Task: estimate the N12 result for the (10-11) surface of Cu3Si2 in R-3m (9.3 Å film).
Answer: theoretical band gap 0.00 eV

Task: estimate the HISS result for intermetallic Ta8Au in C2/m, no. 12.
Answer: theoretical band gap 0.00 eV

Task: estimate the r2SCAN meta-GGA result for Cs2TeI4 in I4/mmm, no. 139.
Answer: theoretical band gap 1.78 eV

Q: What does HSE06 hybrid DFT give for ordered Sn0.4Ge0.6Te in Cm, no. 8?
A: The theoretical band gap is 0.49 eV.

Task: estimate the HSE03 result for the cesium magnesium iodide Cs2MgI4 in I4/mmm, no. 139.
Answer: theoretical band gap 3.32 eV

Q: What does r2SCAN meta-GGA give for a sheet of zirconium tin selenide ZrSnSe4 in Pmn21, no. 31 (2-layer slab)?
A: The theoretical band gap is 0.00 eV.

Q: What does PBEsol+DMFT give for a (11-20)-oriented surface of manganese zinc gallium carbide Mn4ZnGaC2 in P-6m2, no. 187 (film 4.3 angstroms in thickness)?
A: The theoretical band gap is 0.00 eV.

Task: estimate the HSE03+SOC result for intermetallic Sc3Ir2Cu in P4/mmm, no. 123.
Answer: theoretical band gap 0.00 eV